Calculated properties

a rhombohedral Au2AgZn4(10-11) slab in R-3m (3.7-Å-thick slab) was studied in r2SCAN+SOC, where its density of states N(E) averaged over approximately EF ± 0.2 eV equals 0.276 states/eV per atom. A neutral Pd antisite on the As site (8-fold site) in monoclinic Pd2As in Cc (As-rich case, periodic cell with 36 atoms) was studied in r2SCAN meta-GGA, where its formation energy E_f equals 2.11 eV.